Calculated properties

When solid Mg2(dmamp)2(acac)2 (molecular crystal, space group P-1, 1 formula unit per primitive cell) is calculated with rev-vdW-DF2, the shortest intermolecular Mg-C contact is 3.96 Å.